Simulation summary

We ran r2SCAN+D4 on Ga2SiBr6 (P-1) and found that its calculated direct band gap is 3.56 eV. We ran r2SCAN+U on zinc-blende CuCl and found that its calculated direct band gap is 0.97 eV. As measured, CuCl (F-43m) has a band gap of 3.4 eV (sphalerite, 4.2 K, direct). When CaAlGeH (R-3m) is calculated with DFT-HSE06, the calculated direct band gap is 1.26 eV. When BiLi$_2$Na (Fm-3m) is calculated with DFT-HSE06, the calculated direct band gap is 1.09 eV, the mass per unit volume is 4.88 g/cm³ and the energy relative to competing phases is -12 meV atom⁻¹. We ran DFT-HSE06 on kesterite Cu2CdGeS4 (I-4) and found that its calculated direct band gap is 1.76 eV, its mass per unit volume is 4.52 g/cm³ and its energy relative to competing phases is 16 meV atom⁻¹. Experimentally, Cu2CdGeS4 (orthorhombic, Pmn21) has a band gap of 2.05 eV and a density of 4.6067 g/cm³ (X-ray density). We ran DFT-HSE06 on Ru$_2$ZnSe$_4$S (Pca2$_1$) and found that its calculated direct band gap is 1.49 eV. When BaSrHf2Te6 (Pmn21) is calculated with DFT-HSE06, the calculated direct band gap is 0.95 eV. We ran DFT-HSE06 on ThGeO$_4$ (I4$_1$/a) and found that its calculated direct band gap is 6.12 eV. We ran DFT-HSE06 on CsC$_2$N$_3$ (Imm2) and found that its calculated direct band gap is 5.55 eV. When CrFeRbSe$_2$ (I-4m2) is calculated with DFT-HSE06, the calculated direct band gap is 1.19 eV. When KLaTe2 (R-3m) is calculated with DFT-HSE06, the calculated direct band gap is 2.85 eV, the mass per unit volume is 4.58 g/cm³ and the energy relative to competing phases is -113 meV atom⁻¹. When AuLiCl$_2$ (R-3m) is calculated with HSE06+D3, the calculated direct band gap is 4.57 eV, the mass per unit volume is 5.62 g/cm³ and the energy relative to competing phases is 29 meV atom⁻¹. When LiTlS2 (I-42d) is calculated with r2SCANh, the calculated direct band gap is 2.18 eV, the mass per unit volume is 4.85 g/cm³ and the energy relative to competing phases is -32 meV atom⁻¹. We ran DFT-r2SCAN on BaTiO3 (P41) (no spin) and found that its calculated direct band gap is 3.06 eV. As measured, BaTiO3 (tetragonal, P4mm) has a smallest direct gap of 3.13 eV (single crystal, 298 K, from k^2 extrapolation, optical absorption edge). We ran r2SCAN+U on MnBaO$_2$ (P3$_1$21) and found that its calculated direct band gap is 2.17 eV. We ran DFT-r2SCAN on CuK$_2$F$_5$ (Pnma) and found that its calculated direct band gap is 1.51 eV.